DFT results

crystal	symmetry	case	functional	result
LaIr3Si2	P6/mmm	-2% biaxial strain in the (0001) plane	PET-MAD-S 1.6 (machine-learned potential)	strain-induced change in total energy 14.02 meV/atom; mean biaxial stress (tension positive) -6.839 GPa
Mn₃Co₃AsP₂	P-6	-	PBEsol	crystallographic density D_x 7.809 g/cm^3; mean NN distance 2.274 Å; length of lattice vector a 5.871 Å; c-axis length 3.409 Å; mean bond length between the Co site and its 4 nearest neighbours 2.246 Å
SiGe	Cm	+1.6% equibiaxial strain in (010)	PBE	lowest optical-branch frequency at the BZ center (negative for an imaginary mode) 90.02 cm-1
TaP (tantalum phosphide)	I4₁md	uniaxial strain ∥ [100]: -3%	PBEsol	average volume per atom 15.4 Å³/atom